With rev-vdW-DF2//r2SCAN+rVV10, we obtain for the reaction N-H* + Hf(NEtMe)4 → N-Hf(NEtMe)3* + HNEtMe (first ligand exchange) on alpha-cristobalite SiO$_{2}$ (101) with NH$_{2}$ sites at an areal density of 4.9 per nm² (1.63 nm² cell) (remark: r2SCAN+rVV10 missed its lab check on barriers; the surface is metastable, as it has a lower form) an activation barrier from the adsorbed state of 0.66 eV, a transition state energy with respect to the isolated reactants of -0.18 eV, a reverse barrier from the adsorbed products of 0.51 eV and an effective energy barrier including the desorption step (largest climb from any state to any later state) of 0.66 eV.
Calculations on the dissociation step Mo(CO)₆(ad) → Mo(CO)₅(ad) + CO(ad) on Mo(110) precovered with 4.6 × 10¹⁴ CO/cm² (slab area 1.75 × 10⁻¹⁴ cm² per cell) with harmonic transition-state theory on rev-vdW-DF2 (remark: this method missed its lab check on clean surfaces' barriers; the barrier may be too high, as the path starts above the reactants' lowest state; may be too fast, as any rise to the separated fragments isn't counted) yield a log10 of the forward rate constant in s⁻¹ at 200 °C of 7.9, a log10 of the forward rate constant in s⁻¹ at 300 °C of 8.7, a log10 of the forward rate constant in s⁻¹ at 400 °C of 9.3 and a log10 of the reactive sticking coefficient at 300 °C, neglecting site blocking by the layer of 0.0.
Calculations on Pt(CH$_{2}$CHCH$_{2}$)$_{2}$ + SiH$_{4}$ → Pt(CH$_{2}$CHCH$_{2}$)(SiH$_{3}$) + CH$_{3}$CHCH$_{2}$ (silylation, gas phase) with transition-state theory with Eckart tunneling on PW6B95-D3(BJ)//ωB97X-D3(BJ) (remark: not checked against measurements; part of the path wasn't followed, so the barrier may be higher; the pair may be trapped as a complex) yield a log10 of the high-pressure-limit rate constant (cm³ molecule⁻¹ s⁻¹) at 100 °C of -19.0, a log10 of the high-pressure-limit rate constant (cm³ molecule⁻¹ s⁻¹) at 200 °C of -17.5, a log10 of the high-pressure-limit rate constant (cm³ molecule⁻¹ s⁻¹) at 300 °C of -16.5 and a log10 of the high-pressure-limit rate constant (cm³ molecule⁻¹ s⁻¹) at 400 °C of -15.8.
Calculations on Ta(NMe2)5 adsorbed on hydroxylated bixbyite Y2O3(111), with 3.1 bridging OH per nm² (coverage 0.52 per nm², intact) with RPBE-D3//r2SCAN+rVV10 (remark: not checked against measurements) yield an adsorption energy E$_{ads}$ (negative = exothermic) of -1.01 eV.
Calculations on a surface Al atom (bonded to 5 O, and to F of the adsorbate; 1.3 Å below the adsorbate-free surface's top heavy atom) beside reacted PF5 (split into F4HOP (with OH from the slab, with no bond to the surface) and F (on Al)) on hydroxylated α-Al2O3(0001), with 15.3 bridging OH per nm² (coverage 0.73 per nm²) with HSE06 ΔSCF on r2SCAN+rVV10 geometries (remark: its lab check passed, but had no case like this; its calibration, in a metal, may not carry over; other products may be lower) yield an Al 2p3/2 core-electron binding energy (CEBE) from the adsorbate-free substrate's vacuum level on a scale anchored to one measured line of 77.96 eV.
Calculations on (cyclopentadienyl)trimethoxohafnium adsorbed on a full inhibitor layer of bis(dimethylamino)dimethylsilane (bound by SiMe2(NMe2)2 → SiC6H17N2* + ½ H2; 1.9 per nm²), less one molecule per cell, on clean (0001) facet of Ru (1.57 nm² cell) with transition-state theory on optB88-vdW//r2SCAN+rVV10 (remark: not checked against measurements; with estimated vibrations) yield an Arrhenius activation energy E$_{a}$,des for desorption of the intact molecule, T = 250 °C of 1.42 eV, a log10 of the rate coefficient for molecular desorption in s⁻¹ at 150 °C of 6.1, a log10 of the rate coefficient for molecular desorption in s⁻¹ at 250 °C of 9.4 and a log10 of the rate coefficient for molecular desorption in s⁻¹ at 350 °C of 11.6.
With DD-r2SCAN, we obtain for an interstitial Ta atom in monoclinic HfO$_{2}$ (net spin 1 μB at charge +4 and 0 μB at charge +3) (remark: the spin is unsure; an unsure charge correction; the host also self-traps holes; such barriers missed their lab check, and real ones can be far lower) a classical activation energy for hole capture at charge +3, from the CC diagram of 2.42 eV and a Marcus-theory energy barrier to hole capture, initial charge +3 of 2.46 eV.
Calculations on an O atom (bonded to 1 In, 1 Ga and 2 Zn at 1.86 to 2.20 Å) in low-density amorphous structure of InGaZnO$_{4}$ at 5.53 grams per cubic centimetre (defect-free, quenched sample 2) with r2SCAN meta-GGA (remark: such values missed their lab check; a learned potential made the glass) yield a ¹⁷O quadrupole coupling C_Q (eQV_zz/h) of 3.80 MHz and an electric field gradient asymmetry parameter of 0.67.
With PBE0-D3(BJ)//ωB97X-D3(BJ), we obtain for the gas-phase dissociative ionization e⁻ + SrMe → Sr + CH3⁺ + 2 e⁻ (remark: not checked against measurements) a thermochemical threshold at 0 K of 11.52 eV.
With HSE06 hybrid DFT, we obtain for defect complex of an oxygen vacancy and an added fluorine atom near the a-HfO$_{2}$/a-InGa$_{3}$Zn$_{2}$O$_{8}$ heterointerface (2.5 Å into the amorphous InGa3Zn2O8 from interface 1) (remark: one site in one model) a total spin magnetisation in charge state +1 of 0.00 μ_B, a length of the shortest bond formed by the F atom, with Ga, charge state +1 of 1.858 Å and a net atomic charge on the F atom from IAO population analysis, charge state +1 of -0.48 e.
Calculations on an O vacancy near the SiO$_{2}$/Si(001) interface (model 2) (0.2 Å into the amorphous SiO2 from interface 1) with HSE06 hybrid DFT (remark: one site in one model; shallow levels aren't counted) yield a q for all E$_{F}$ within the Si band gap of 0.00 e.
With r2SCAN+rVV10//rev-vdW-DF2, we obtain for solid Cu2(C6H8)(hfac)2 (C6H8 has SMILES C=CC#CCC) (molecular crystal, space group Aea2, 4 formula units per primitive cell, an ordered model of a disordered crystal) (remark: the same calculation in rev-vdW-DF2 missed its lab check on differences between like compounds) a static sublimation energy without vibrational contributions of 166.1 kJ mol⁻¹ and a molar enthalpy of sublimation at T = 298 K, taken as the electronic sublimation energy minus 2RT of 161.1 kJ mol⁻¹.